DFT results

* Mn12Ge5 (No. 155), neutral Vac_Ge (11-fold site), 34-atom supercell, Mn-rich conditions: r2SCAN meta-GGA formation enthalpy 1.04 eV
* Pt2Ge (No. 139), neutral Vac_Ge, 24-atom supercell, Ge-rich conditions: HSE06 hybrid DFT (remark: doubtful: it includes the strain energy of another functional's geometry) formation enthalpy 3.05 eV